First-principles data

Cl-terminated (-111) surface of monoclinic HfO2 with 9.2 Cl atoms per nm², top Hf atom (originally bonded to 4 O and 3 Cl) carrying 2 CH3COO (the surface has 2 Cl fewer), in-plane supercell area: 1.31 nm2 by r2SCAN+rVV10 (remark: includes the strain of a crowded layer) -> Bader charge of the Hf atom 2.64 e, total Bader charge of the ligands -1.35 e, outward displacement of the Hf atom 2.36 Å, length of the Hf atom's shortest bond to the surface 2.05 Å, number of the Hf atom's remaining bonds to the surface 3
fluorinated monoclinic HfO2(-111), with 18.3 F per nm², top Hf atom (originally bonded to 6 F; already out on the surface, 6.3 Å from its lattice site) carrying 3 OH (the surface has 3 F fewer), in a rebuilt form of the surface, 1.31 nm² cell by r2SCAN+rVV10 (remark: includes a rearrangement of the surface; the surface has many rebuilt forms, and lower ones may exist; the surface is metastable, as it has a lower form) -> Bader charge of the Hf atom 2.82 e, total Bader charge of the ligands -2.02 e, outward displacement of the Hf atom -1.24 Å, length of the Hf atom's shortest bond to the surface 2.10 Å, number of the Hf atom's remaining bonds to the surface 1
HfOF2 in the amorphous phase, top Hf atom (originally bonded to 6 F) carrying 4 Br (the surface has 4 F fewer), in-plane supercell area: 1.39 nm2 by r2SCAN+rVV10 (remark: a state may be metastable; one site of one small amorphous model) -> Bader charge of the Hf atom 2.53 e, total Bader charge of the ligands -2.34 e, outward displacement of the Hf atom 0.28 Å, length of the Hf atom's shortest bond to the surface 2.02 Å, number of the Hf atom's remaining bonds to the surface 3